Calculated properties

## O3 adsorbed on W(110), with half a layer of O in threefold hollows (2×1), coverage 0.88 per nm², reacted: split into 3 × O (on W), 2 O-O bonds opened
rev-vdW-DF2 results
min. d(O–W), adsorbate O to surface W: 2.00 Å